First-principles data

Task: estimate the transition-state theory on rev-vdW-DF2//r2SCAN+rVV10 result for the reaction C4H10O3P* + H2 → BuPO3H2 + H* at a full inhibitor layer of butylphosphonic acid (bound by BuPO3H2 → PC4H10O3* + ½ H2; 5.7 per nm²) on Ru (0001), bare (supercell area 1.57 nm², p_gas = 10 Pa) (remark: r2SCAN+rVV10 missed its lab check on layers' densities and losses; includes a rearrangement of the surface).
Answer: Arrhenius activation energy for reaction from the adsorbed state (250 °C) 0.85 eV and log10 of the forward rate constant from the adsorbed state (s⁻¹) at 250 °C 4.0

Task: estimate the r2SCAN-D4//ωB97X-D3(BJ) result for the gas-phase dissociative ionization e⁻ + SeH(OMe) → Se(OMe)⁺ + H + 2 e⁻ (remark: not checked against measurements).
Answer: thermochemical onset at 0 K 11.54 eV

Q: What does ωB97M-V//PBE0-D3(BJ) in PySCF give for the gas-phase reaction CH3CH2CH2N(CH3)CH3 → HN(CH3)2 + CH3CHCH2 (remark: not checked against measurements)?
A: The reaction enthalpy at 298 K is 76.8 kJ/mol.

Task: estimate the LAK on r2SCAN geometries result for a Zn atom (neighbours O at 1.91, 1.98, 1.99 and 2.05 Å; H at 2.24 Å; nearest metal Zn at 2.70 Å; 2.24 Å from the defect) at interstitial H (charge 0; as H on metal; nearest metals Zn at 1.7 Å, Zn at 2.0 Å, Zn at 2.2 Å, Zn at 2.7 Å and Zn at 2.8 Å) in amorphous ternary oxide containing indium and zinc in a mole ratio of 1 to 3 (remark: a learned potential made the glass; the structure isn't a minimum in HSE06; this form is never the stable one in HSE06).
Answer: site-projected s spin magnetisation (PAW sphere) -0.004 electrons, l = 1 projected spin population in the atom's PAW augmentation sphere -0.004 electrons and atomic d spin population ρd within the PAW radius 0.005 electrons

Task: estimate the r2SCAN on r2SCAN+rVV10 geometries result for a Zn atom (in C2H7HfO3Zn; bonded to 2 O and C) of the adsorbed product of the step Hf-O-H* + ZnEt2 → Hf-O-ZnEt* + C2H6 (earlier: HfCl4 binds at O-H and loses Cl as HCl, then H2O replaces the grafted group's Cl with OH, releasing HCl (three times)) on α-cristobalite SiO2(101) with 4.9 single silanols per nm² (coverage 0.61 per nm²) (remark: the product may have lower forms).
Answer: initial-state Bader charge of Zn (no core hole) 0.98 e, atoms-in-molecules (AIM) charge on Zn with the core vacancy present and its charge counted 1.55 e and screening electrons gained by the adsorbate with the core hole (Bader count, which overstates charge transfer) 0.12

Task: estimate the HISS result for interstitial H in amorphous In-Ga-Zn oxide (In:Ga:Zn = 10:1:1) (mean over sites) (remark: a learned potential made the glass; leaves out levels buried in the valence band, so may be too shallow).
Answer: occupied H single-particle level referenced to the conduction band edge, charge -1 -2.37 eV

Q: What does DFT-HSE06 give for Al,Ti-codoped polar orthorhombic (Pca2_1) HfO₂ with Al on 12.5% and Ti on 6.25% of the cation sites and compensating vacancies on 3.12% of the O sites (cell and ions relaxed to zero stress, single Hf₂₆Al₄Ti₂O₆₂ SQS cell, single-domain state, 1 along the long axis, 3 along P measured from the fluorite phase) (remark: not checked against measurements; the polar phase is strongly distorted)?
A: The piezoelectric tensor element e33 is -2.16 C/m2, the piezoelectric tensor element e31 is -2.63 C/m2, the piezoelectric tensor element e32 is -1.46 C/m2, the piezoelectric tensor element e15 is -0.35 C/m2 and the piezoelectric tensor element e24 is 0.88 C/m2.

Task: estimate the DFT-r2SCAN result for an O atom (bonded to 1 Ga and 3 Zn; 2.89 Å from the defect) at an O vacancy holding one H (charge -1; as H on metal; the missing O was bonded to 1 Ga and 2 Zn; nearest metals Ga at 1.8 Å, Zn at 2.0 Å, Zn at 2.7 Å, Ga at 3.0 Å and Ga at 3.3 Å) in amorphous InGaZnO₄ generated with a cooling rate of 3 K/ps (remark: such values missed their lab check; a learned potential made the glass; metals trap two of the electrons, and in HSE06 such forms are almost never as stable as charge +1; includes a lasting rearrangement of the glass).
Answer: NQCC C_Q for ¹⁷O 2.35 MHz and quadrupolar asymmetry 0.87

Task: estimate the transition-state theory on optB88-vdW//r2SCAN+rVV10 result for the reaction SiMe3(NMe2) → SiMe3* + NMe2* (SiMe3(NMe2) = (dimethylamino)trimethylsilane) on bare Ir(111) (1.02 nm² cell, gas at 10 Pa) (remark: r2SCAN+rVV10 missed its lab check on sticking probabilities; a structure isn't fully relaxed; the product can fall back, so it assumes a further step that takes 1 s; with estimated vibrations).
Answer: log10(net TOF / s⁻¹) at 150 °C, without competing reactions -2.5, log10(net TOF / s⁻¹) at 250 °C, without competing reactions -2.8, log10(net TOF / s⁻¹) at 350 °C, without competing reactions -4.6 and log10(net TOF / s⁻¹) at 450 °C, without competing reactions -6.1

Q: What does DFT-r2SCAN give for a Ti-for-Si substitution complexed with a H interstitial defect in beta-N₄Si₃ (No. 176) (charge -2, Cs symmetry, local vibrational mode: the highest of 7)?
A: The proportion of the vibrational mode's kinetic energy localised on the hydrogen of the defect is 0.96, the fraction of the mode's kinetic energy on one N atom 2.12 Å from the defect H atom is 0.02 and the angle between the c axis and the displacement of the defect H atom is 89 °.

Q: What does DFT-PBEsol give for polar Pca2₁ Hf₀.₅Zr₀.₅O₂ with anion-site N at 3.12% and charge-compensating O vacancies at 1.56% of the O sites ((001) film, 0% biaxial strain, Hf₁₆Zr₁₆O₆₁N₂ SQS cell, single domain, axis 1 = long axis, axis 3 ∥ P (fluorite reference)) (remark: not checked against measurements)?
A: The elastic constant C11 is 379 GPa, the elastic constant C22 is 383 GPa, the elastic constant C33 is 386 GPa, the elastic constant C23 is 132 GPa, the elastic constant C13 is 119 GPa and the elastic constant C12 is 151 GPa.

Q: What does r2SCAN+rVV10//rev-vdW-DF2 give for the dissociation of adsorbed H₂O into adsorbed OH and adsorbed H on the Ru/Si-terminated (110) surface of CsCl-type RuSi (remark: not checked against measurements)?
A: The ΔrE for separately adsorbed species is -0.13 eV.

Task: estimate the HSE06 on r2SCAN+rVV10 geometries result for tetragonal HfO₂:Si (P42/nmc, Si at 6.25% of cations) (-3% biaxial strain relative to the polar phase's (111) plane, lowest-energy orientation for this phase, one Hf₃₀Si₂O₆₄ SQS cell) (remark: the same calculation in r2SCAN+rVV10 missed its lab check; the monoclinic phase is strongly distorted; the tetragonal cell is distorted, and is tetragonal only on average).
Answer: ΔE relative to the m-phase film -30.0 meV per formula unit

Task: estimate the HSE06-D3(BJ)//r2SCAN+rVV10 result for the etch step CH2F2(g) → CH2F (on 1 Hf and 1 O) + F (on 1 Hf) (CH2F2 breaking its C-F bond) on adsorbate-free m-HfO₂(1̄11) (periodic surface cell, 1.31 nm² in area) (remark: not checked against measurements).
Answer: adsorption energy of the unreacted molecule (negative = exothermic) -0.69 eV and ΔE_rxn (separated reactants → product) -2.11 eV

Task: estimate the DFT-PBEsol result for interstitial O at the metastable form of the coincidence interface of Si-terminated NiSi2(111) with N-terminated TiN(111) (1 solute per 0.88 nm², 7:12 surface unit cell match, twist angle 10.9°, TiN strain -2.8% and -2.8%) (remark: the same calculation in r2SCAN missed its lab check; an idealized interface, with no sites tried inside the TiN; the clean interface may be only metastable; a lower, rearranged form isn't counted; the fracture surfaces are metastable; a lower, rearranged form on a fracture surface isn't counted; the conductor would break within itself first).
Answer: Rice-Wang change in cleavage work per impurity atom (negative when embrittling), impurity left on the TiN side of the cleaved interface 2.27 eV

Q: What does r2SCAN+rVV10 give for one Mo adatom on the W(110) surface biaxially compressed by 3% (remark: this method missed its lab check on metal adatoms)?
A: The Eb of the adatom relative to the free atom (negative = bound) is -5.125 eV.

Task: estimate the r2SCAN+rVV10//PBE0-D3(BJ) result for the gas-phase reaction CH3N(CH3)CH2C(CH3)O → CH3C(CH2)O + N(CH3)2 (remark: not checked against measurements).
Answer: reaction enthalpy at 298 K 262.9 kJ/mol

Task: estimate the transition-state theory on r2SCAN+rVV10 result for the reaction [C2H2N3]* + MoCl5 → Cl* + [C2H2N3]MoCl4* at a full inhibitor layer of 1,2,4-triazole (bound by triazole → C2H2N3* + ½ H2; 5.6 per nm²) on clean (100)-oriented TiN surface (supercell area 1.78 nm², p_gas = 10 Pa) (remark: not checked against measurements; from a constrained structure, not a true saddle; the final products' energy is unknown; with estimated vibrations).
Answer: log10(net TOF / s⁻¹) at 250 °C, without competing reactions -35.4, log10(net TOF / s⁻¹) at 400 °C, without competing reactions -28.0 and log10(net TOF / s⁻¹) at 550 °C, without competing reactions -23.3

Task: estimate the RPBE//rev-vdW-DF2 result for the reaction of adsorbed cyclo[CCHCH(O)CHCHCH] with adsorbed O to adsorbed cyclo[CCCH(O)CHCHCH] and OH on Mo(321).
Answer: activation energy relative to the separately adsorbed reactants 1.21 eV

Task: estimate the r2SCAN+rVV10 result for a gain peak (mostly the antisymmetric Si-H stretch of SiH3 bonded to Ge) in the infrared difference spectrum (after less before, reacting groups only, field normal to the surface, 20 cm-1 line width) of the step SiH3Cl(g) → SiH3* + Cl* (at the two atoms of one dimer (bare Ge and bare Ge)) on otherwise H-covered Si(001)-2×1 (2.4 nm² cell) (remark: not checked against measurements; this method's intensities are noisy on Si and Ge, and weak ones by twofold or more; the product may have lower forms).
Answer: increase in IIR per cell, reported as one line of the same peak amplitude 12 km/mol

Q: What does HSE06 (partly with r2SCAN force constants) + T-matrix and Boltzmann transport give for interstitial C in wurtzite AlN (P63mc) (charge -2, no free-carrier scattering, 1e20 defects/cm³, averaged over directions) (remark: the same calculation in r2SCAN missed its lab check on dopants that give free carriers; the defect's scattering is probably a little low; from a small supercell, whose images affect the defect strongly)?
A: The phonon thermal conductivity at room temperature with mean free paths limited to 20 nm by boundary scattering is 26.2 W m-1 K-1, the phonon thermal conductivity at room temperature with mean free paths limited to 100 nm by boundary scattering is 51.0 W m-1 K-1 and the phonon thermal conductivity at room temperature with mean free paths limited to 1000 nm by boundary scattering is 83.6 W m-1 K-1.

Q: What does detailed balance with unit sticking on RPBE//rev-vdW-DF2 give for ZrCl3 adsorbed on Si-terminated ZrSi2(021) (axes c < a < b) (remark: the same calculation in rev-vdW-DF2 missed its lab check on binding energies)?
A: The base-10 logarithm of the desorption rate constant in s⁻¹ at 200 °C is -3.3, the base-10 logarithm of the desorption rate constant in s⁻¹ at 300 °C is 0.3 and the base-10 logarithm of the desorption rate constant in s⁻¹ at 400 °C is 2.9.

Q: What does r2SCAN+rVV10 on r2SCAN geometries give for La interstitial in a-Si₂N₂O (total charge +1, EF halfway between the band edges, sample mean over cells with the metal at each cell's lowest-energy site) (remark: not checked against measurements; a learned potential made the glass; the guest binds to a flaw of the glass in some cells; the glass settled further in some cells)?
A: The insertion energy relative to bulk La is -3.08 eV and the solution energy relative to an isolated La atom is -7.30 eV.

Q: What does TASK on r2SCAN geometries give for Ge (Fd-3m) doped with 0.781 at.% substitutional Sn (3.4×10²⁰ cm⁻³) (neutral dopants arranged periodically, fixed undoped r2SCAN cell, without spin-orbit interaction, Ec evaluated at L) (remark: the same calculation in HSE06 missed its lab check; other states lie between the host-like edges; the band edge that is followed isn't the host's outermost in this method)?
A: The calculated shift in bandgap energy from the undoped to the doped crystal (host-like band edges) is -0.005 eV.